DFT results

Crystal  Space group  Case  Theory  Result
intermetallic Ca2Pt4AgGa3  P-4m2  neutral gallium monovacancy (V_Ga) (8-fold site), 30-atom supercell  HSE06 hybrid DFT  density of electronic states g(E) within roughly 0.4 eV on either side of the Fermi level 0.279 states/eV per atom
intermetallic CrRh3  Pm-3m  platinum incorporated on the rhodium sublattice (Pt_Rh), doped with 4.17% platinum  GGA-PBEsol  density of electronic states g(E) within roughly 0.4 eV on either side of the Fermi level 0.989 states/eV per atom; spin polarization near the Fermi level 33.87 %; total magnetization of the cell 9.88 Bohr magnetons; largest single-site spin moment (m_max) 1.803 Bohr magnetons